Simulation summary

* Pb3Bi2Si3O12 [P21]: DFT (r2SCAN) E_form -2.10 eV/atom
* orthorhombic ZrLiRbF6 [Cmcm]: hybrid DFT (HSE06) computed direct gap Eg^dir 8.96 eV
* delafossite ScAgO2 [R-3m]: DFT (r2SCAN) magnetization M 0.00 Bohr magnetons per atom
* hexagonal KC2N3 [P-62m]: DFT (r2SCAN) ρ 2.17 g/cm³, E_hull (compound itself excluded from the hull) 17 meV/atom, cohesive energy Ec 5.31 eV/atom
* tetragonal CuVSi2 [P4/nmm]: DFT (r2SCAN) ρ 5.66 g/cm³, cohesive energy Ec 4.80 eV/atom, density of states at the Fermi level 0.18 per eV per atom
* rhombohedral W2Li3N4 [R-3m]: DFT (r2SCAN) volume 9.1 Å³/atom
* tetragonal inverse Heusler SnRhMn2: r²SCAN+rVV10 ρ 8.89 g/cm³, E_hull (compound itself excluded from the hull) -21 meV/atom, cohesive energy Ec 4.42 eV/atom, density of states at the Fermi level 0.41 per eV per atom
* monoclinic LuPmO3 [Cm], gap: HSE06, wavelength: 589, thickness: 500: PBE with independent particles and HSE06's gap, at 589 nm (remark: 4f levels left out) refractive index n at 589 nm (below the direct band gap) 2.08, optical birefringence at λ = 589 nm (provided ħω is below the direct bandgap) 0.047